Calculated properties

compound, case, method, remark, effective coordination number around O, average bond length of O [Å]
"orthorhombic antipolar Hf0.5Zr0.5O2 (space group No. 61, Pbca) containing scandium on 6.25% of its cation sites and charge-balancing oxygen vacancies on 1.56% of its O sites", "in-plane cell vectors of the polar phase's (111) plane scaled by -2% biaxial strain, own orientation of lowest energy, one special quasi-random Hf15Zr15Sc2O63 cell", r2SCAN+rVV10, -, 3.4, 2.123
"P42/nmc HfO2 containing 3.12 cation% Al, 3.12 cation% Gd and compensating vacancies on 1.56% of O sites", "0 GPa, Hf30AlGdO63 quasirandom supercell, single configuration", r2SCAN+rVV10, "the tetragonal cell is distorted, and is tetragonal only on average", 3.2, 2.119
"P42/nmc-phase Hf0.5Zr0.5O2 with 6.25% Y cation substitution, charge-compensated by vacancies on 1.56% of O sites, plus uncompensated vacancies on another 3.12% of O sites", "0 GPa, Hf15Zr15Y2O61 quasirandom supercell, single configuration", r2SCAN+rVV10, -, 3.4, 2.155
"orthorhombic antipolar Hf0.5Zr0.5O2 (space group No. 61, Pbca) containing barium on 3.12% of its cation sites and charge-balancing oxygen vacancies on 1.56% of its O sites", "0 GPa, Zr16Hf15BaO63 quasirandom supercell, single configuration", r2SCAN+rVV10, -, 3.3, 2.136
"tetragonal ZrO2:Sr,Ta (P42/nmc, 3.12% Sr and 6.25% Ta relative to all cations)", "0 GPa, Zr29Ta2SrO64 quasirandom supercell, single configuration", r2SCAN+rVV10, -, 3.2, 2.143
"tetragonal ZrO2:Gd,Ta (P42/nmc, 3.12% Gd and 3.12% Ta relative to all cations)", "0 GPa, Zr30GdTaO64 quasirandom supercell, single configuration", r2SCAN+rVV10, -, 3.3, 2.151
"monoclinic ZrO2 (P21/c) alloyed with Sr and Mo at 6.25% and 6.25% of the metal sites, respectively", "0 GPa, Zr28Sr2Mo2O64 quasirandom supercell, single configuration", r2SCAN+rVV10, -, 3.2, 2.126
"O-deficient, La-doped monoclinic Hf0.5Zr0.5O2 (P21/c), 12.5% of cation sites holding La and 3.12% of O sites empty for charge neutrality", "in-plane cell vectors of the polar phase's (001) plane scaled by 0% biaxial strain, own orientation of lowest energy, one special quasi-random Hf14Zr14La4O62 cell", r2SCAN+rVV10, -, 3.2, 2.141
monoclinic (P21/c) Hf0.5Zr0.5O2 with Ca on 3.12% of the cation sites and compensating vacancies on 1.56% of the O sites, "stress-free, one quasi-random Zr16Hf15CaO63 cell", r2SCAN+rVV10, -, 3.4, 2.135
"orthorhombic antipolar Hf0.5Zr0.5O2 (space group No. 61, Pbca) containing lanthanum on 6.25% of its cation sites and charge-balancing oxygen vacancies on 1.56% of its O sites", "in-plane cell vectors of the polar phase's (001) plane scaled by +1% biaxial strain, own orientation of lowest energy, one special quasi-random Hf15Zr15La2O63 cell", r2SCAN+rVV10, -, 3.4, 2.149
polar orthorhombic (Pca21) Hf0.5Zr0.5O2 with Sn on 6.25% of the cation sites, "(001) film at +2% biaxial strain, one quasi-random Hf15Zr15Sn2O64 cell", r2SCAN+rVV10, -, 3.3, 2.144
P21/c monoclinic HfO2 with 6.25% Al and 6.25% Sc cation-site substitution and 3.12% compensating O-site vacancies, "0 GPa, Hf28Al2Sc2O62 quasirandom supercell, single configuration", r2SCAN+rVV10, -, 3.3, 2.102
monoclinic (P21/c) Hf0.5Zr0.5O2 with Te on 6.25% of the cation sites, "stress-free, one quasi-random Hf15Zr15Te2O64 cell", r2SCAN+rVV10, -, 3.4, 2.134
"P42/nmc HfO2 containing 6.25 cation% La, 6.25 cation% Gd and compensating vacancies on 3.12% of O sites", "0 GPa, Hf28La2Gd2O62 quasirandom supercell, single configuration", r2SCAN+rVV10, "the tetragonal cell is distorted, and is tetragonal only on average", 3.4, 2.153
polar orthorhombic Hf0.5Zr0.5O2 (space group 29) with a cation-site Ce fraction of 6.25%, "in-plane cell vectors of the polar phase's (001) plane scaled by -3% biaxial strain, own orientation of lowest energy, one special quasi-random Hf15Zr15Ce2O64 cell", r2SCAN+rVV10, -, 3.4, 2.136
tetragonal (P42/nmc) Hf0.5Zr0.5O2 with Ti on 6.25% of the cation sites, "clamped to the polar phase's (001) plane at 0% biaxial strain, in its own lowest orientation, one quasi-random Hf15Zr15Ti2O64 cell", r2SCAN+rVV10, -, 3.1, 2.113